amorphous SiO₂ surface with an OH density of 4.1 nm⁻², reaction [C2H2N3]* + Hf(NMe2)4 → NMe2* + [C2H2N3]Hf(NMe2)3 (Hf(NMe2)4 = tetrakis(dimethylamido)hafnium) at a full inhibitor layer of 1,2,4-triazole (bound by triazole + OH* → C2H2N3* + H2O; 3.4 per nm²), 1.45 nm² cell, gas at 10 Pa / transition-state theory on optB88-vdW//r²SCAN+rVV10 (remark: not checked against measurements; one patch of a glass that a learned potential made; the slab has a lower form; with estimated vibrations) / activation energy from the local Arrhenius slope for gaseous product desorption at 250 °C 1.19 eV / log10 of the first-order rate constant for desorption of the gaseous product in s⁻¹ at 250 °C 8.9